Calculated properties

CdZn4S5 (Imm2) | r²SCAN | volume per atom: 20.6 Å³ per atom